When Ag2MgSiO4 (space group C2/m) is calculated with HSE, the theoretical minimum direct energy gap is 2.828 eV.

We ran HSE on BeHg2ZnTe4 (space group No. 160) and found that its theoretical minimum direct energy gap is 0.835 eV and its hole eff. mass (directional harmonic avg.) is 0.176 m₀.

We ran sX-LDA on Al2Se3 (space group No. 148) and found that its theoretical minimum direct energy gap is 1.685 eV. When Al2Se3 (wurtzite, P63mc) is measured, the band gap is 3.1 eV (298 K).

When ordered BaHf0.5Zr0.5O3 (space group No. 225) (at 5 GPa) is calculated with DD-r²SCANH, the theoretical minimum direct energy gap is 5.745 eV.